DFT results

orthorhombic SrSn₄Se₂S₃ [Imm2, orthorhombic] was studied in vdW-DF2 (remark: doubtful: the cell and its end members may not have kept one structure), where its energy relative to the composition-weighted average of SrSn₄Se₅ and SrSn₄S₅ in their Immm forms equals 5.938 meV per atom.